Simulation summary

At the rVV10 level, Sb substituting for S (site 5 of 8) in Sn3Pt2S8Se2 (P3m1) (1 in 24) shows a substitutional energy of 0.63 eV.
At the optPBE-vdW level, Au on the Ag site (AuAg) in Sr₇Ag₃ (P6₃mc) (sublattice concentration 1/12) (remark: doubtful: it includes the strain energy of another functional's geometry) shows a substitutional energy of -1.13 eV.